DFT results

Compound	Symmetry	Case	Method	Remark	Result
tetragonal KNaSmTaO5	P4/nmm	sodium-site vacancy (V_Na)	DD-RSH-CAM	4f levels left out	E(2+/3+) - E_VBM 1.55 eV; E_CBM - E(2+/3+) 5.37 eV
monoclinic Sr2TiO(PO4)2	Cc	titanium antisite on the strontium site (Ti_Sr), Wyckoff position 4a (0, 0.38, 0.5)	HSE06	further charges may be stable	E(+/2+) - E_VBM 2.16 eV; E_CBM - E(+/2+) 2.38 eV; E(0/+) - E_VBM 3.97 eV; E_CBM - E(0/+) 0.56 eV
tavorite V(PO4)F	-	(111) slab, terminated by O (out of OF) over PO, from the bulk band edges	r2SCAN+U	-	EA 6.2 eV
trigonal PdIrTeO6	P-31c	neutral oxygen-site vacancy (V_O), O-rich	r²SCAN	-	E_form 2.6 eV
chalcopyrite Ga0.5Al0.5P	-	phosphorus-site vacancy (V_P), optimal growth conditions for forming the defect	r2SCAN with HSE06 band edges	further charges may be stable	formation energy (charge +3, Fermi level at VBM) 1.26 eV; formation energy (charge +2, Fermi level at VBM) 1.54 eV; formation energy (charge +1, Fermi level at VBM) 1.81 eV; formation energy (charge 0, Fermi level at VBM) 3.26 eV; formation energy (charge -1, Fermi level at VBM) 4.71 eV; formation energy (charge -2, Fermi level at VBM) 7.08 eV
tetragonal MgMnGe	P4/nmm	(100) slab, terminated by MgMnGe over MgMnGe	r²SCAN	-	E_vac − E_F 4.0 eV
triclinic Hf2ON2	P1	native hafnium interstitial (Hf_i)	r2SCAN with HSE06 band edges	further charges may be stable	number of unpaired electrons in the -4 charge state 0.00
tetragonal YScSb	P4/nmm	(101) slab, terminated by Y over Y	r²SCAN	-	E_vac − E_F 3.2 eV
trigonal Sb2Te3	P-3m1	(01-13) slab, terminated by Te over Sb	r2SCAN+rVV10	-	scalar surface stress ½ Tr f (positive if tensile) -0.1 N/m
Ruddlesden-Popper SrLa2Al2O7	I4/mmm	Mg on Al's site, in the growth that favours it most	r2SCAN with HSE06 band edges	further charges may be stable	defect formation enthalpy with the Fermi energy at midgap -0.29 eV
orthorhombic BaSnS3	Pnma	tin antisite on the barium site (Sn_Ba), optimal growth conditions for forming the defect	r2SCAN+rVV10 with HSE06 band edges	further charges may be stable	formation energy (charge 0, Fermi level at VBM) 0.06 eV
tetragonal YCuOSe	P4/nmm	-	r²SCAN	-	d_NN(Y–O) 2.23 Å; d_NN(Cu–Se) 2.50 Å
BaMn2As2	I4/mmm	(103) surface, ending in Mn over As, from the bulk band edges	r²SCAN	-	EA 3.1 eV
monoclinic ordered Hf0.5Zr0.5O2	Pc	gallium–yttrium complex (Ga_Hf–Y_Zr), ordered mixed crystal	r²SCAN	-	metastable E(-/0) - E_VBM 0.62 eV; metastable E(2-/-) - E_VBM 0.44 eV
cubic Ba2Ru3O9	I23	(110) slab, terminated by O over BaRuO4 and, on the other side, terminated by O over O and Ru	r²SCAN	-	averaged surface energy E_surf 0.94 J/m2; isotropic part of the mean tensile surface stress 0.5 N/m
orthorhombic Gd3NbO7	Cmcm	(001) slab, terminated by 2 O over GdNb, from the bulk band edges	r²SCAN	-	EA 2.0 eV
monoclinic V2O3(SeO3)2	P21/c	native oxygen interstitial (O_i), optimal growth conditions for forming the defect	r2SCAN+rVV10 with HSE06 band edges	-	defect formation enthalpy with the Fermi energy at midgap 1.88 eV
monoclinic Al2Se3	Cc	aluminum-site vacancy (V_Al), Wyckoff position 4a (0, 0.08, 0)	r2SCAN+rVV10 with HSE06 band edges	further charges may be stable	number of unpaired electrons in the +1 charge state 0.00; number of unpaired electrons in the -1 charge state 0.00; number of unpaired electrons in the -2 charge state 1; number of unpaired electrons in the -3 charge state 0.00
tetragonal AgCd2AlTe4	I-42m	(110) slab, terminated by Te over 2 Cd, from the bulk band edges	HSE06	-	EA 3.9 eV
Rb3Pr3P4S16	P-1	interstitial S	r2SCAN+rVV10 with HSE06 band edges	-	zero-phonon energy for electron capture at a centre of charge +1 2.56 eV; E_rel (e⁻ capture at q = +1) 0.82 eV; photoluminescence peak energy for radiative recombination of a conduction-band electron with the defect in charge state +1 1.74 eV; photoluminescence linewidth at 300 K for recombination of a conduction-band electron with the defect in charge state +1 0.50 eV
orthorhombic LaMg2NbN4	Pmn21	nitrogen-site vacancy (V_N), on the 4b lattice site at 0.22, 0.66, 0.61	r2SCAN with HSE06 band edges	further charges may be stable	number of unpaired electrons in the +3 charge state 0.00; number of unpaired electrons in the +2 charge state 1; number of unpaired electrons in the +1 charge state 0.00; number of unpaired electrons in the 0 charge state 1
monoclinic Ca5(BO3)3F	Cm	oxygen-site vacancy (V_O), 4b site (0.43, 0.23, 0.24), under growth conditions most favorable to the defect	r2SCAN with HSE06 band edges	further charges may be stable	defect formation enthalpy with the Fermi energy at midgap 1.28 eV
orthorhombic Li3BS3	Pnma	magnesium dopant on a lithium site (Mg_Li), Wyckoff 4c, x = 0.0, y = 0.25, z = 0.05, in the chemical potential limit that most favors the defect	r2SCAN with HSE06 band edges	further charges may be stable	defect formation enthalpy with the Fermi energy at midgap 0.97 eV
Ba2CdB6O12	R-3	(01-15) surface, ending in O over O and O	r²SCAN	-	E_surf 0.4 J/m2